Crystal & System & Theory & Remark & Infrared intensity per cell of a single line as high as the gain peak [km/mol] \\
\hline
adsorbate-free Cu(100) & gain peak (mostly the umbrella of CH3 bonded to Si) in the infrared difference spectrum (after less before, reacting groups only, field normal to the surface, 20 cm-1 line width) of the step SiMe3(NMe2) → SiMe3* + NMe2*, lateral cell size 1.0 nm² & r²SCAN+rVV10 & not checked against measurements; the product may have lower forms & 1.3 \\
a-InGaZnO₄ (6.9 OH/nm²) & gain peak (mostly the O-H stretch of weakly hydrogen-bonded OH bonded to Ga) in the infrared difference spectrum (after less before, reacting groups only, field normal to the surface, 20 cm-1 line width) of the step O-ZrCl3* + H2O → O-ZrCl2(OH)* + HCl (earlier: ZrCl4 binds at O-H and loses Cl as HCl), lateral cell size 1.2 nm² & r²SCAN+rVV10 & not checked against measurements; one small patch, and a learned potential made the glass; other bonds also changed, which the equation doesn't show; the product may have lower forms & 1.5 \\
bare Co(0001) & gain peak (mostly the C-C stretch of CH bonded to two C) in the infrared difference spectrum (after less before, reacting groups only, field normal to the surface, 20 cm-1 line width) of the step aniline → NHPh* + H* (aniline dissociates at a bond to H), 0.8 nm² cell & r²SCAN+rVV10 & not checked against measurements; the product may have lower forms & 1.0 \\
(2×2)-O/Ru(0001), 0.25 ML in hcp hollow sites & gain peak (mostly the C-C stretch of CH bonded to two C and Pt; the 3rd highest in wavenumber of 3 such) in the infrared difference spectrum (after less before, reacting groups only, field normal to the surface, 20 cm-1 line width) of the step Pt(MeCp)Me3 → Pt(MeCp)Me2* + Me*, lateral cell size 1.0 nm² & r²SCAN+rVV10 & not checked against measurements; the product may have lower forms & 1.2 \\
H-passivated Si(100)-2×1 surface made up of H–Si–Si–H dimers & gain peak (mostly the rock of CH3 bonded to N; the lower in wavenumber of 2 such) in the infrared difference spectrum (after less before, reacting groups only, field normal to the surface, 20 cm-1 line width) of the step Si-H* + HfCp(NMe2)3 → Si-Hf(C5H5)(NMe2)2* + HNMe2, lateral cell size 1.2 nm² & r²SCAN+rVV10 & not checked against measurements; the product may have lower forms & 2.1 \\
α-cristobalite SiO₂(101) slab bearing 4.9 single silanols (≡Si-OH) per square nanometer of surface & gain peak (mostly the umbrella of CH3 bonded to C) in the infrared difference spectrum (after less before, reacting groups only, field normal to the surface, 20 cm-1 line width) of the step O-SiMe3* + AlMe2(OiPr) → O-AlMe(OiPr)* + SiMe4 (earlier: SiMe3(NMe2) binds at O-H and loses NMe2 as HNMe2), lateral cell size 1.6 nm² & r²SCAN+rVV10 & not checked against measurements; the product may have lower forms & 17 \\
hydroxylated bixbyite Y₂O₃(111) surface with 3.1 bridging OH/nm² & gain peak (mostly the antisymmetric C-H stretch of CH3 bonded to Si; the higher in wavenumber of 2 such) in the infrared difference spectrum (after less before, reacting groups only, field normal to the surface, 20 cm-1 line width) of the step O-H* + SiMe3(NMe2) → O-SiMe3* + HNMe2, lateral cell size 1.9 nm² & r²SCAN+rVV10 & not checked against measurements; the product may have lower forms & 16 \\
H-passivated Ge(100)-2×1 surface made up of H–Ge–Ge–H dimers & gain peak (mostly the rock of CH3 bonded to N; the highest in wavenumber of 3 such) in the infrared difference spectrum (after less before, reacting groups only, field normal to the surface, 20 cm-1 line width) of the step Ge-H* + Hf(NMe2)4 → Ge-Hf(NMe2)3* + HNMe2, lateral cell size 1.3 nm² & r²SCAN+rVV10 & not checked against measurements; the product may have lower forms & 13 \\
cubic (zinc-blende) ZnS(110) with H₂S adsorbed two-thirds molecularly and one-third dissociatively as SH and H, at one molecule per surface Zn site & gain peak (mostly the antisymmetric deformation of CH3 bonded to Si; the higher in wavenumber of 2 such) in the infrared difference spectrum (after less before, reacting groups only, field normal to the surface, 20 cm-1 line width) of the step S-H* + SiMe3(NMe2) → S-SiMe3* + HNMe2, lateral cell size 1.2 nm² & r²SCAN+rVV10 & not checked against measurements; the product may have lower forms & 3.7 \\